Simulation summary

Task: estimate the DFT-PBEsol result for Rb₂SBr₄ (I4/mmm, No. 139).
Answer: shear modulus (Hill average) 6.13 GPa, Young's modulus (Hill average) 15.39 GPa, elastic constant C11 18.39 GPa, elastic constant C12 5.46 GPa and elastic constant C13 6.93 GPa